[DFT (r2SCAN)] alpha-quartz SiO2 [P3221], interstitial O, charge 0: Bader atomic charge at a single O site (distance to defect centre: 0.0 Å) = -0.80 e, Bader atomic charge at a single O site (distance to defect centre: 1.5 Å) = -0.85 e, Bader atomic charge at a single Si site (distance to defect centre: 1.7 Å) = 3.22 e, Bader atomic charge at a single O site (distance to defect centre: 2.5 Å) = -1.60 e, Bader atomic charge at a single Si site (distance to defect centre: 2.5 Å) = 3.21 e, ⟨q_Bader⟩ over 2 O atoms at 2.7 Å from the defect centre = -1.61 e
[r2SCAN on r2SCAN+rVV10 geometries] OH/4H-SiC(0001) (1 OH on every top-layer Si), surface O atom (bonded to Si; accepting 2 H bonds from O; level with the adsorbate-free surface's top heavy atom) beside reacted 1,3-dimethylimidazol-2-ylidene (turned into C5H9N2 (with H from the slab, with no bond to the surface)), coverage 1.02 per nm² (remark: an idealized termination; other products may be lower): ground-state QTAIM charge of O = -1.53 e, Bader charge on core-ionised O, counting the hole's positive charge = -0.88 e
[r2SCAN on r2SCAN+rVV10 geometries] bare (0001) surface of α-Al2O3, surface O atom (bonded to 5 Al; 4.4 Å below the adsorbate-free surface's top heavy atom; one of 3 alike) beside reacted SiH2I2 (split into SiH (on O), H (on Al) and 2 × I (on Al)), coverage 0.73 per nm² (remark: other products may be lower): ground-state QTAIM charge of O = -1.71 e, Bader charge on core-ionised O, counting the hole's positive charge = -1.00 e
[DFT (r2SCAN)] α-quartz GeO2 [P3121, no. 152], aluminum substituting for germanium, charge -1: ⟨q_Bader⟩ over 2 O atoms at 1.7 Å from the defect centre = -1.40 e, ⟨q_Bader⟩ over 2 O atoms at 1.8 Å from the defect centre = -1.40 e, ⟨q_Bader⟩ over 4 Ge atoms at 3.1 Å from the defect centre = 2.50 e, ⟨q_Bader⟩ over 4 O atoms at 3.4 Å from the defect centre = -1.26 e, ⟨q_Bader⟩ over 2 O atoms at 3.7 Å from the defect centre = -1.26 e, Bader atomic charge at a single O site (distance to defect centre: 4.1 Å) = -1.27 e
[r2SCAN on r2SCAN+rVV10 geometries] amorphous HfO2 with 6.7 OH groups/nm², O atom (in CO2; bonded to C; accepting an H bond from O) of reacted CO2 (turned into CHO3 (with OH from the slab, on Hf)), coverage 0.84 per nm² (remark: one small patch, and a learned potential made the glass; other products may be lower): ground-state QTAIM charge of O = -1.25 e, Bader charge on core-ionised O, counting the hole's positive charge = -0.70 e, core-hole-induced increase in the adsorbate's Bader electron count (overestimates CT) = 0.32
[r2SCAN on r2SCAN+rVV10 geometries] gaseous tetrakis(isocyanato)silane (Si(NCO)4), O atom (bonded to C; one of 4 alike), isolated molecule: ground-state QTAIM charge of O = -1.11 e, Bader charge on core-ionised O, counting the hole's positive charge = -0.61 e, full span of initial-state O 1s XPS shifts within the set of like atoms (highest − lowest) = 0.06 eV
[DFT (r2SCAN)] ZrHfO4 [Pc, no. 7], aluminum substituting for zirconium complexed with silicon substituting for hafnium, polar orthorhombic phase, Hf and Zr in alternate (001) planes, charge -1: ⟨q_Bader⟩ over 2 O atoms at 3.9 Å from the defect centre = -1.40 e, Bader atomic charge at a single Zr site (distance to defect centre: 4.2 Å) = 2.66 e, Bader atomic charge at a single Hf site (distance to defect centre: 5.3 Å) = 2.65 e
[DFT (r2SCAN)] rhombohedral AlLaO3, lanthanum–oxygen divacancy, charge -1: ⟨q_Bader⟩ over 2 O atoms at 2.4 Å from the defect centre = -1.56 e, ⟨q_Bader⟩ over 2 O atoms at 2.5 Å from the defect centre = -1.56 e, ⟨q_Bader⟩ over 2 Al atoms at 2.5 Å from the defect centre = 2.48 e, ⟨q_Bader⟩ over 2 O atoms at 3.0 Å from the defect centre = -1.55 e, ⟨q_Bader⟩ over 2 La atoms at 3.1 Å from the defect centre = 2.14 e, ⟨q_Bader⟩ over 4 O atoms at 3.4 Å from the defect centre = -1.57 e
[DFT (r2SCAN)] β-Ga2O3 [C2/m, no. 12], bismuth substituting for gallium, charge +2, on the Ga site with 6 O at 1.94 to 2.07 Å, atom: O with 2 Ga at 1.89 to 2.01 Å and 1 Bi at 2.07 Å, 2.1 Å from the defect: O Bader charge q (ground state) = -1.19 e, Δq_Bader(O) relative to the pristine bulk = 0.11 e
[DFT (r2SCAN)] monoclinic ZrO2, chlorine substituting for oxygen complexed with interstitial hydrogen, charge 0, on the O site with 3 Zr at 2.05 to 2.16 Å: Bader atomic charge at a single O site (distance to defect centre: 3.8 Å) = -1.30 e, Bader atomic charge at a single Zr site (distance to defect centre: 4.1 Å) = 2.66 e, ⟨q_Bader⟩ over 2 O atoms at 4.4 Å from the defect centre = -1.35 e, Bader atomic charge at a single Zr site (distance to defect centre: 4.8 Å) = 2.66 e
[r2SCAN on r2SCAN+rVV10 geometries] pristine ruthenium (0001) substrate, O atom (bonded to C, and to Ru of the surface) of intact adsorbed CF3COOH, coverage 0.99 per nm²: ground-state QTAIM charge of O = -1.08 e, Bader charge on core-ionised O, counting the hole's positive charge = -0.71 e, core-hole-induced increase in the adsorbate's Bader electron count (overestimates CT) = 0.66
[r2SCAN on r2SCAN+rVV10 geometries] amorphous InGaZnO4 with 6.9 OH groups/nm², O atom (bonded to C, and to Ga of the surface; accepting an H bond from O) of intact adsorbed hexafluoroacetylacetone (enol), coverage 0.86 per nm² (remark: one small patch, and a learned potential made the glass; the surface is metastable, as it has a lower form; at best metastable, as a reacted form is lower; a bond of the surface opens): ground-state QTAIM charge of O = -1.25 e, Bader charge on core-ionised O, counting the hole's positive charge = -0.73 e, core-hole-induced increase in the adsorbate's Bader electron count (overestimates CT) = 0.23
[r2SCAN on r2SCAN+rVV10 geometries] β-Si3N4(0001) surface with 6.0 NH2 and 6.0 NH groups per nm², O atom (in C4H8O; bonded to C, and to Si of the surface) of reacted butanal (turned into C4H10NO (with NH2 from the slab, on Si)), coverage 0.67 per nm² (remark: other products may be lower): ground-state QTAIM charge of O = -1.40 e, Bader charge on core-ionised O, counting the hole's positive charge = -0.80 e, core-hole-induced increase in the adsorbate's Bader electron count (overestimates CT) = 0.30
[r2SCAN on r2SCAN+rVV10 geometries] hydroxylated rutile SnO2(110), with 4.7 terminal OH and 4.7 bridging OH per nm², O atom (in ClMoO2; bonded to Mo; accepting an H bond from O; one of 2 alike) of the adsorbed product of the step O-H* + MoO2Cl2 → O-MoO2Cl* + HCl, coverage 0.78 per nm² (remark: the product may have lower forms): ground-state QTAIM charge of O = -0.91 e, Bader charge on core-ionised O, counting the hole's positive charge = -0.58 e, core-hole-induced increase in the adsorbate's Bader electron count (overestimates CT) = 0.28
[DFT (r2SCAN)] ZrSiO4 [I41/amd], interstitial H next to interstitial H, charge 0, atom: O with 1 Si at 1.62 Å and 2 Zr at 2.23 to 2.29 Å, 1.9 Å from the defect: O Bader charge q (ground state) = -1.49 e, Δq_Bader(O) relative to the pristine bulk = -0.01 e
[r2SCAN on r2SCAN+rVV10 geometries] bare Cu(111), O atom (bonded to C and Hf; one of 2 alike) of intact adsorbed Hf(OMe)4, coverage 1.14 per nm² (remark: the hole is probably overscreened in this small cell; a charge-transfer final state, so the main line may lie higher): Bader charge on core-ionised O, counting the hole's positive charge = -0.69 e, core-hole-induced increase in the adsorbate's Bader electron count (overestimates CT) = 0.53
[DFT (r2SCAN)] a-HfO2/a-SiO2 MIM structure (TiN(001) electrodes, added O dose of 1.7 × 10¹⁴ atoms/cm²), O atom (bonded to 3 Hf at 2.07 to 2.19 Å; 4.3 Å into the amorphous HfO2 from the electrode's outer plane) in a stack (remark: one small model of the interface): ground-state QTAIM charge of O = -1.34 e, electron gain on the core-hole atom in bands within about 1 eV of the Fermi level = 0.00
[DFT (r2SCAN)] bixbyite In2O3, zirconium substituting for indium, charge +1, on the In site with 6 O at 2.13 to 2.23 Å: ⟨q_Bader⟩ over 4 O atoms at 2.1 Å from the defect centre = -1.31 e, ⟨q_Bader⟩ over 2 O atoms at 2.2 Å from the defect centre = -1.32 e, ⟨q_Bader⟩ over 6 In atoms at 3.4 Å from the defect centre = 1.93 e, ⟨q_Bader⟩ over 2 O atoms at 3.8 Å from the defect centre = -1.28 e, Bader atomic charge at a single In site (distance to defect centre: 3.9 Å) = 1.94 e
[r2SCAN on r2SCAN+rVV10 geometries] Si0.5Ge0.5(100)-2×1 with 1 ML of H (one on every dimer atom), O atom (in C3H7O2; bonded to C, and to Si of the surface) of reacted EtCOOH (turned into C3H7O2 (with H from the slab, on Si)), coverage 0.82 per nm² (remark: one random arrangement of the alloy; other products may be lower): ground-state QTAIM charge of O = -1.40 e, Bader charge on core-ionised O, counting the hole's positive charge = -0.82 e, core-hole-induced increase in the adsorbate's Bader electron count (overestimates CT) = 0.21
[DFT (r2SCAN)] ZnO, lithium substituting for zinc complexed with magnesium substituting for zinc, charge -1, atom: O with 1 Mg at 1.92 Å, 2 Zn at 1.92 Å and 1 Li at 1.98 Å, 1.9 Å from the defect: O Bader charge q (ground state) = -1.39 e, Δq_Bader(O) relative to the pristine bulk = -0.12 e
[r2SCAN on r2SCAN+rVV10 geometries] bare Ir(111), O atom (bonded to C, and to Ir of the surface; one of 2 alike) of intact adsorbed W(CO)6, coverage 0.98 per nm² (remark: at best metastable, as a reacted form is lower): ground-state QTAIM charge of O = -1.12 e, Bader charge on core-ionised O, counting the hole's positive charge = -0.75 e, core-hole-induced increase in the adsorbate's Bader electron count (overestimates CT) = 0.84
[r2SCAN on r2SCAN+rVV10 geometries] clean MgO(100) surface, O atom (bonded to H and C, and to Mg of the surface; donating an H bond to O) of intact adsorbed acetylacetone (enol), coverage 0.71 per nm² (remark: at best metastable, as a reacted form is lower; less sure, as electrons probably drifted into a level that the hole pulls down): Bader charge on core-ionised O, counting the hole's positive charge = -0.79 e, core-hole-induced increase in the adsorbate's Bader electron count (overestimates CT) = 0.14
[r2SCAN on r2SCAN+rVV10 geometries] bare Mo(110), O atom (in C10H14CuO4; bonded to C and Cu, and to Mo of the surface) of the adsorbed product of the step Cu(acac)2 → Cu(acac)* + acac*, coverage 0.89 per nm² (remark: the product may have lower forms): ground-state QTAIM charge of O = -1.19 e, Bader charge on core-ionised O, counting the hole's positive charge = -0.75 e, core-hole-induced increase in the adsorbate's Bader electron count (overestimates CT) = 0.79
[DFT (r2SCAN)] Al3Ni2 [P-3m1, no. 164], bound O–vacancy pair, with the vacancy on the Ni site,, O next to 4 Al: q_Bader(O) = -1.80 e, volume of the O atom's Bader basin = 14.3 Å3
[DFT (r2SCAN)] cubic Y2O3 [Ia-3], interstitial O next to interstitial O, charge -2, atom: O with 1 O at 1.49 Å and 3 Y at 2.21 to 2.40 Å, part of the defect: O Bader charge q (ground state) = -0.78 e, Δq_Bader(O) relative to the pristine bulk = 0.69 e
[DFT (r2SCAN)] excess oxygen atom in a-Ti35Al15N50, in one cell, at the highest saddle of the easiest endless path, with nearby atoms Ti 1.86, Ti 1.95, N 2.51 Å away (remark: a learned potential made the glass): partial charge on oxygen from Bader analysis = -1.21 e, partial atomic volume Ω_O (rough estimate) = 8.5 Å3, Δr_max over all host atoms (found for N) = 0.96 angstrom